DFT results

α-cristobalite SiO2(101) with 4.9 single silanols per nm², band of the N-C stretch of CH3 bonded to N (mixed with the C-C stretch of CH3 bonded to C; one mode per cell) at the reacting site before the step O-Hf(NEtMe)(OH)2* + H2O → O-Hf(OH)3* + HNEtMe (earlier: Hf(NEtMe)4 binds at O-H and loses NEtMe as HNEtMe, then H2O replaces the grafted group's NEtMe with OH, releasing HNEtMe (twice)), 1.6 nm² cell by r²SCAN+rVV10 (remark: not checked against measurements) => infrared intensity (per cell, field normal to the surface) 79 km/mol
HfO2 (Pca21), Fe on Hf's site by r²SCAN => unpaired electrons (charge +1) 3, unpaired electrons (charge 0) 4, unpaired electrons (charge -1) 5, unpaired electrons (charge -2) 4, unpaired electrons (charge -3) 3, unpaired electrons (charge -4) 2